cubic HgRbCsTe in F4̄3m, #216 by LAK => calculated band gap 2.24 eV